[r²SCAN+rVV10] orthorhombic BaAl2Se4 in #66, at T = 600 K: lattice thermal conductivity κL of an individual 100 nm crystallite along the a axis = 1.8 W/m-K, κL along b in a single 100 nm grain = 0.84 W/m-K, intragranular κ_lat along the c axis (grain size 100 nm) = 0.65 W/m-K
[r²SCAN] orthorhombic CrUSe3 in #62, at T = 600 K: lattice thermal conductivity κL of an individual 100 nm crystallite along the a axis = 0.64 W/m-K, κL along b in a single 100 nm grain = 0.61 W/m-K, intragranular κ_lat along the c axis (grain size 100 nm) = 0.49 W/m-K
[r²SCAN+rVV10] hexagonal VMo3Se8 in #187, at T = 600 K: lattice thermal conductivity κL of an individual 100 nm crystallite along the a axis = 13 W/m-K, κL along b in a single 100 nm grain = 13 W/m-K, intragranular κ_lat along the c axis (grain size 100 nm) = 0.35 W/m-K
[r²SCAN] trigonal SrTiTeO6 in #149, at T = 300 K: lattice thermal conductivity κL of an individual 100 nm crystallite along the a axis = 5.0 W/m-K, κL along b in a single 100 nm grain = 5.0 W/m-K, intragranular κ_lat along the c axis (grain size 100 nm) = 2.7 W/m-K
[r²SCAN+rVV10] tetragonal GaPSe4 in #82, at T = 600 K: lattice thermal conductivity κL of an individual 100 nm crystallite along the a axis = 1.1 W/m-K, κL along b in a single 100 nm grain = 1.1 W/m-K, intragranular κ_lat along the c axis (grain size 100 nm) = 1.6 W/m-K
[r²SCAN] BaPdPtO6 in P312, at 300 K: lattice thermal conductivity κL of an individual 100 nm crystallite along the a axis = 5.8 W/m-K, κL along b in a single 100 nm grain = 5.8 W/m-K, intragranular κ_lat along the c axis (grain size 100 nm) = 2.1 W/m-K
[r²SCAN] rhombohedral Ba4HfO6 in #167, at T = 600 K: lattice thermal conductivity κL of an individual 100 nm crystallite along the a axis = 1.1 W/m-K, κL along b in a single 100 nm grain = 1.1 W/m-K, intragranular κ_lat along the c axis (grain size 100 nm) = 1.6 W/m-K
[r²SCAN] YSc(AsO4)2 in I-4m2, at 600 K: lattice thermal conductivity κL of an individual 100 nm crystallite along the a axis = 2.9 W/m-K, κL along b in a single 100 nm grain = 2.9 W/m-K, intragranular κ_lat along the c axis (grain size 100 nm) = 3.7 W/m-K
[r²SCAN+rVV10] monoclinic AgMg2InSe4 in #8, at T = 300 K: lattice thermal conductivity κL of an individual 100 nm crystallite along the a axis = 0.64 W/m-K, κL along b in a single 100 nm grain = 1.3 W/m-K, intragranular κ_lat along the c axis (grain size 100 nm) = 0.81 W/m-K
[r²SCAN] triclinic CdSnGeAsP in #1, at T = 300 K: lattice thermal conductivity κL of an individual 100 nm crystallite along the a axis = 2.2 W/m-K, κL along b in a single 100 nm grain = 2.0 W/m-K, intragranular κ_lat along the c axis (grain size 100 nm) = 1.4 W/m-K
[r²SCAN+rVV10] orthorhombic RbTbZnTe3 in #63, at T = 300 K: lattice thermal conductivity κL of an individual 100 nm crystallite along the a axis = 1.5 W/m-K, κL along b in a single 100 nm grain = 0.33 W/m-K, intragranular κ_lat along the c axis (grain size 100 nm) = 0.88 W/m-K
[r²SCAN] monoclinic CaTiO3 in #14, at T = 600 K: lattice thermal conductivity κL of an individual 100 nm crystallite along the a axis = 2.4 W/m-K, κL along b in a single 100 nm grain = 2.5 W/m-K, intragranular κ_lat along the c axis (grain size 100 nm) = 2.2 W/m-K
[r²SCAN+rVV10] orthorhombic Cd2SnAs4 in #62, at T = 600 K: lattice thermal conductivity κL of an individual 100 nm crystallite along the a axis = 0.65 W/m-K, κL along b in a single 100 nm grain = 1.1 W/m-K, intragranular κ_lat along the c axis (grain size 100 nm) = 0.83 W/m-K
[r²SCAN] NaErGeO4 in Pnma, at 600 K: lattice thermal conductivity κL of an individual 100 nm crystallite along the a axis = 1.7 W/m-K, κL along b in a single 100 nm grain = 2.5 W/m-K, intragranular κ_lat along the c axis (grain size 100 nm) = 1.8 W/m-K
[r²SCAN] tetragonal HfSnO4 in #119, at T = 300 K: lattice thermal conductivity κL of an individual 100 nm crystallite along the a axis = 16 W/m-K, κL along b in a single 100 nm grain = 16 W/m-K, intragranular κ_lat along the c axis (grain size 100 nm) = 6.5 W/m-K
[r²SCAN+U] rhombohedral MnSnF6 in #148, at T = 300 K: lattice thermal conductivity κL of an individual 100 nm crystallite along the a axis = 2.8 W/m-K, κL along b in a single 100 nm grain = 2.8 W/m-K, intragranular κ_lat along the c axis (grain size 100 nm) = 3.6 W/m-K
[r²SCAN+rVV10] monoclinic TlTbP2Se6 in #4, at T = 600 K: lattice thermal conductivity κL of an individual 100 nm crystallite along the a axis = 0.38 W/m-K, κL along b in a single 100 nm grain = 0.42 W/m-K, intragranular κ_lat along the c axis (grain size 100 nm) = 0.26 W/m-K
[r²SCAN] Ir2S3 in Pbcn, at 300 K: lattice thermal conductivity κL of an individual 100 nm crystallite along the a axis = 9.6 W/m-K, κL along b in a single 100 nm grain = 13 W/m-K, intragranular κ_lat along the c axis (grain size 100 nm) = 13 W/m-K
[r²SCAN] TlNdMo2O8 in P4/nnc, at 300 K: lattice thermal conductivity κL of an individual 100 nm crystallite along the a axis = 1.0 W/m-K, κL along b in a single 100 nm grain = 1.0 W/m-K, intragranular κ_lat along the c axis (grain size 100 nm) = 1.2 W/m-K
[r²SCAN+rVV10] triclinic Pd2CrO6 in #2, at T = 300 K: lattice thermal conductivity κL of an individual 100 nm crystallite along the a axis = 22 W/m-K, κL along b in a single 100 nm grain = 7.4 W/m-K, intragranular κ_lat along the c axis (grain size 100 nm) = 10 W/m-K
[r²SCAN] Na6BeS4 in P63mc, at 300 K: lattice thermal conductivity κL of an individual 100 nm crystallite along the a axis = 1.6 W/m-K, κL along b in a single 100 nm grain = 1.6 W/m-K, intragranular κ_lat along the c axis (grain size 100 nm) = 1.7 W/m-K
[r²SCAN] Ca2ZrTiGe2O10 in P-1, at 600 K: lattice thermal conductivity κL of an individual 100 nm crystallite along the a axis = 1.9 W/m-K, κL along b in a single 100 nm grain = 2.0 W/m-K, intragranular κ_lat along the c axis (grain size 100 nm) = 1.9 W/m-K
[r²SCAN+rVV10] rhombohedral Cu3TaTe3S in #160, at T = 600 K: lattice thermal conductivity κL of an individual 100 nm crystallite along the a axis = 1.6 W/m-K, κL along b in a single 100 nm grain = 1.6 W/m-K, intragranular κ_lat along the c axis (grain size 100 nm) = 1.5 W/m-K
[r²SCAN] LaTeF in P63/mmc, at 300 K: lattice thermal conductivity κL of an individual 100 nm crystallite along the a axis = 3.3 W/m-K, κL along b in a single 100 nm grain = 3.3 W/m-K, intragranular κ_lat along the c axis (grain size 100 nm) = 4.0 W/m-K